DFT results

1. a-GaZnO (Ga:Zn = 5:1), 12 Zn atoms, defect-free, melt-quenched sample 6: HSE06 on r2SCAN geometries (remark: such values missed their lab check; a learned potential made the glass) average absolute nuclear quadrupole coupling constant C_Q of ⁶⁷Zn across all sites 20.1 MHz, average absolute ⁶⁷Zn NQCC (C_Q) across the 6 sites bonded to 4 O atoms 17.6 MHz, average absolute ⁶⁷Zn NQCC (C_Q) across the 4 sites bonded to 5 O atoms 21.7 MHz
2. amorphous oxide with a metal composition of In:Ga:Zn = 2:1:3, 36 Zn atoms, defect-free, melt-quenched sample 4: HSE06 on r2SCAN geometries (remark: such values missed their lab check; a learned potential made the glass) average absolute nuclear quadrupole coupling constant C_Q of ⁶⁷Zn across all sites 19.5 MHz, average absolute ⁶⁷Zn NQCC (C_Q) across the 28 sites bonded to 4 O atoms 19.8 MHz, average absolute ⁶⁷Zn NQCC (C_Q) across the 8 sites bonded to 5 O atoms 18.4 MHz